Calculated properties

We ran harmonic transition-state theory on rev-vdW-DF2 on the reaction Rh(C2H4)2(acac)* → Rh(CH3C(O)CHC(CH2)O)(C2H4)2* + H* on Rh(211) precovered with 7.9 O per nm² (1.78 nm² cell, acac: acetylacetonate) (remark: this method missed its lab check on clean surfaces' barriers; the surface itself rearranges; may be too fast, as any rise to the separated fragments isn't counted) and found that its log10 k<sub>fwd</sub> (s⁻¹) at 200 °C is -2.4, its log10 k<sub>fwd</sub> (s⁻¹) at 300 °C is 0.2 and its log10 k<sub>fwd</sub> (s⁻¹) at 400 °C is 2.0. We ran harmonic transition-state theory on optB88-vdW//rev-vdW-DF2 on the surface reaction SiH(CH<sub>3</sub>)<sub>3</sub>_ads → SiH(CH<sub>3</sub>)<sub>2</sub>_ads + CH<sub>3</sub>_ads on Ru(0001) with an O precoverage of 9.8 × 10¹⁴ atoms/cm² (periodic surface cell of 1.02 square nanometres) (remark: the same calculation in rev-vdW-DF2 missed its lab check on clean surfaces' barriers; the barrier may be too high, as the path starts above the reactants' lowest state; the layer rearranges into a higher form than its reference, and a lower one may exist; DFT didn't follow the whole path; may be too fast, as any rise to the separated fragments isn't counted) and found that its log10 k<sub>fwd</sub> (s⁻¹) at 200 °C is -7.3, its log10 k<sub>fwd</sub> (s⁻¹) at 300 °C is -4.2 and its log10 k<sub>fwd</sub> (s⁻¹) at 400 °C is -2.0. When the surface reaction Zn(C<sub>2</sub>H<sub>5</sub>)<sub>2</sub>_ads → Zn(C<sub>2</sub>H<sub>5</sub>)_ads + C<sub>2</sub>H<sub>5</sub>_ads on Ir(111) with a Cl precoverage of 6.8 × 10¹⁴ atoms/cm² (periodic surface cell of 1.03 square nanometres) is calculated with harmonic transition-state theory on rev-vdW-DF2 (remark: this method missed its lab check on clean surfaces' barriers; an adsorbed state may be short-lived; it may split as it lands; the saddle is mainly another motion than the bond's breaking; may be too fast, as any rise to the separated fragments isn't counted), the log10 k<sub>fwd</sub> (s⁻¹) at 200 °C is 11.9, the log10 k<sub>fwd</sub> (s⁻¹) at 300 °C is 11.9 and the log10 k<sub>fwd</sub> (s⁻¹) at 400 °C is 12.0.